Simulation summary

formula  symmetry  method  C44 [GPa]  ν_VRH  speed of sound (longitudinal, polycrystalline) [km s⁻¹]  transverse acoustic velocity vT in polycrystalline form [km s⁻¹]  Debye temperature derived from elastic moduli [K]
Fe6CGe2  P-62m  MACE-MPA-0 (machine-learned potential)  96.95  0.316  5.556  2.880  432.0
TiCoGe  P-62m  MACE-MPA-0 (machine-learned potential)  101.3  0.326  6.182  3.140  437.2